crystal	space group	system	method	remark	equilibrium activation energy Q for diffusion via Nb vacancies in the Nb-rich limit, measured from its lowest-energy site [eV]	Si-rich equilibrium activation enthalpy of diffusion via V_Nb, with its most stable site as the zero of energy [eV]
niobium disilicide	No. 180	copper impurity atoms dissolved, chemical potentials bounded by the elemental phases or spontaneous vacancy formation, competing compounds not considered	RPBE on r2SCAN geometries	the same calculation in r2SCAN missed its lab check; this route is in doubt	10.67	6.72